First-principles data

We ran DD-PBE0 on HSE06 geometries on v_O–F_O in monoclinic hafnia (space group P21/c, No. 14) (charge 0, spin 1/2, on the O site with 4 Hf at a mean 2.20 Å and the O site with 3 Hf at a mean 2.08 Å, about C1 symmetry, nucleus: Hf with 5 O at 2.09 to 2.22 Å and 1 F at 2.21 Å, with the most spin) (remark: hardly checked against measurements for such a metal; the orbital term is left out, and may be large; the isotropic part lacks core polarization) and found that its A_iso(¹⁷⁷Hf) is -12.2 MHz and its axial hyperfine constant b of hafnium-177 with A∥ = a + 2b is 8.35 MHz.